Calculated properties

We ran LDA on the (11-20) surface of V4W (R-3m) (8.5 Å film) and found that its electron work function is 4.97 eV.

We ran SCAN on GaAl2AsSb2 (Cm) and found that its theoretical largest spacing between adjacent energy levels near the Fermi level is 0.952 eV and its theoretical E_LUMO − E_HOMO is 0.952 eV.

When gamma-TiAl (P4/mmm) is calculated with HSEsol, the DOS within ~0.4 eV of EF is 0.587 states/eV per atom.

When a neutral W vacancy in TiWMoAl (No. 216) (32-atom cell, chemical potentials of the pure elements) is calculated with r²SCAN, the defect formation energy is 1.84 eV.

When neutral interstitial N in GaAlBN3 (No. 36) (24-site supercell) is calculated with r²SCAN, the net magnetic moment of the simulation cell (spin only) is 1 Bohr magnetons and the largest on-site spin moment is 0.244 Bohr magnetons.

When Zr2VC (No. 194) is calculated with PBEsol, the volume is 15.9 A^3/atom.

When a (110)-oriented surface of Ti4WCo3 (No. 123) (10.7 Å thick layer) is calculated with r2SCAN+rVV10, the surface energy γ is 2.51 J m-2.

We ran rev-vdW-DF2 on TaSnS4 (C2/m) and found that its DOS within ~0.4 eV of EF is 0.317 states/eV per atom.

When a Sb substitutional on Ge (site 1 of 5) in Sn3Si5C3Ge5 (No. 6) (site fraction 1/10) is calculated with PBEsol, the substitution energy E_sub is 1.05 eV.

We ran HSE06 on an Ag substitutional on Y in β-Y2Si2O7 (Ag doping level: 16.7%) and found that its theoretical largest spacing between adjacent energy levels near the Fermi level is 4.236 eV, its theoretical E_LUMO − E_HOMO is 2.125 eV, its net magnetic moment of the simulation cell (spin only) is 2 Bohr magnetons and its largest on-site spin moment is 0.872 Bohr magnetons.

We ran r²SCAN on the (001) surface of HfTa6Mo2 (C2/m) (9.4 Å film) and found that its electron work function is 3.78 eV.

When the (010) surface of MoCoGe4 (Pmc21) (16.1 Å film) is calculated with PBEsol (remark: doubtful: the cells may differ in a second way, such as a distortion that only some of them made, so their differences needn't come from the stated change), the electron work function is 4.37 eV.

We ran PET-OMAD-S (machine-learned potential) on CaSc2In3 (No. 123) and found that its volume is 23.4 A^3/atom.

We ran PET-MAD-S 1.6 (machine-learned potential) on the (110) surface of LiBi (P4/mmm) (11.8 Å film) and found that its surface energy γ is 0.36 J m-2.

We ran r2SCAN+SOC on a (110)-oriented surface of CdSn4Te5 (No. 79) (13.9 Å thick layer) (remark: doubtful: it includes the strain energy of another functional's geometry) and found that its surface energy γ is 0.23 J m-2.

We ran r²SCAN on GeSi9C2 (No. 25) and found that its DOS within ~0.4 eV of EF is 0.043 states/eV per atom.

We ran r2SCAN+D3(BJ)-ATM+SOC on a neutral Cu vacancy (site 1 of 4) in Au5Cu7 (No. 12) (36-atom supercell, Cu-rich conditions) (remark: doubtful: it includes the strain energy of another functional's geometry) and found that its defect formation energy is 0.81 eV.

We ran r2SCAN+SOC on a neutral Zr-on-Pd antisite in ZrPdIn5 (P4/mmm) (28-atom cell) and found that its DOS within ~0.4 eV of EF is 0.456 states/eV per atom.

We ran PBEsol on Ti3Co3Pt2Al2 (No. 12) and found that its magnetic moment per atom is 0.22 Bohr magnetons per atom.

We ran SevenNet-l3i5 (machine-learned potential) on Mn2Ru5RhGa4 (No. 8) (remark: not the ground state) and found that its E_form is -0.28 eV per atom.

We ran TASK on the (100) surface of Al6PAs5 (C2) (17.9 Å film) and found that its electron affinity χ is 3.96 eV.

We ran rev-vdW-DF2 on Sc2In4TeS7 (Pm) and found that its DOS within ~0.4 eV of EF is 0.450 states/eV per atom and its mixing energy relative to ScIn2Te4 and ScIn2S4 in the R-3m structure is -0.019 meV atom⁻¹.

We ran PBEsol on IrPtTe6 (No. 148) and found that its E_form is -0.23 eV per atom.

When the (10-10) surface of BaLa2Se3 (P-3m1) (15.0 Å film) is calculated with HSE12, the electron work function is 3.36 eV.

When a C substitutional on N in LaN2 (No. 139) (C doping level: 4.17%) is calculated with PBEsol, the DOS within ~0.4 eV of EF is 0.546 states/eV per atom.

When Hg substituting for Cu in stannite Cu2ZnSiTe4 (I-42m) (10% Hg) is calculated with r²SCAN, the unit-cell edge length a is 6.035 angstrom, the c lattice constant is 11.97 angstrom, the average bond length at the dopant site (4 nearest neighbors) is 2.805 angstrom and the relative change in mean atomic volume is 2.471 %.

We ran HSE06 on a neutral Co vacancy (next to 4 Al, 4 Co and 4 W) in TiWCo3Al3 (No. 115) (32-atom cell, chemical potentials of the pure elements) (remark: doubtful: it includes the strain energy of another functional's geometry) and found that its defect formation energy is 2.54 eV.

We ran AM05 on a (101)-oriented surface of Ti2TaMn3 (No. 123) (11.3 Å thick layer) (remark: doubtful: it includes the strain energy of another functional's geometry) and found that its surface energy γ is 3.42 J m-2.

We ran r2SCAN+D3(BJ) on a sheet of VSnS2Se2 (Pm) (1 layer) and found that its E_form is -0.57 eV per atom.

We ran LDA on Sr2Ca2MgIn3 (R3m) and found that its DOS within ~0.4 eV of EF is 0.574 states/eV per atom.

When KAgReBr6 (No. 149) is calculated with HSE06, the magnetic moment per atom is 0.33 Bohr magnetons per atom.

We ran PBEsol on InAl3P2Sb2 (C2) and found that its volume is 25.6 A^3/atom.